Computed values

* Pr$_{2}$TiO$_{5}$ (Pnma): the Bethe-Salpeter equation for an X-ray absorption spectrum (on r²SCAN's bands) (remark: at one of O's 5 sites) X-ray absorption cross section at the first maximum of the oxygen K edge from the Bethe–Salpeter equation 2.02 Mb
* CuCdVO$_{4}$ (Cmcm): the Bethe-Salpeter equation for an X-ray absorption spectrum (on r²SCAN's bands) (remark: at one of O's 2 sites) X-ray absorption cross section at the first maximum of the oxygen K edge from the Bethe–Salpeter equation 2.06 Mb
* ilmenite-type zinc metatitanate: the Bethe-Salpeter equation for an X-ray absorption spectrum (on r²SCAN's bands) X-ray absorption cross section at the first maximum of the oxygen K edge from the Bethe–Salpeter equation 1.48 Mb
* alpha-bismuth oxide: the Bethe-Salpeter equation for an X-ray absorption spectrum (on r²SCAN's bands) (remark: at one of O's 3 sites) X-ray absorption cross section at the first maximum of the oxygen K edge from the Bethe–Salpeter equation 2.12 Mb
* Dy$_{3}$BiO$_{3}$ (C2/m), element: O, site: O2: the Bethe-Salpeter equation for an X-ray absorption spectrum (on r²SCAN's bands) (remark: at one of O's 3 sites) X-ray absorption cross section at the first maximum of the oxygen K edge from the Bethe–Salpeter equation 1.44 Mb
* Pr$_{2}$SiO$_{4}$(CN$_{2}$) (P$\bar{1}$): the Bethe-Salpeter equation for an X-ray absorption spectrum (on r²SCAN's bands) (remark: at one of O's 4 sites) X-ray absorption cross section at the first maximum of the oxygen K edge from the Bethe–Salpeter equation 1.78 Mb
* Zn$_{2}$BeO$_{3}$ (Imm2): the Bethe-Salpeter equation for an X-ray absorption spectrum (on r²SCAN's bands) (remark: at one of O's 2 sites) X-ray absorption cross section at the first maximum of the oxygen K edge from the Bethe–Salpeter equation 1.71 Mb
* Tl2CuAsO4 (P21): the Bethe-Salpeter equation for an X-ray absorption spectrum (on r²SCAN's bands) (remark: at one of O's 4 sites) X-ray absorption cross section at the first maximum of the oxygen K edge from the Bethe–Salpeter equation 1.87 Mb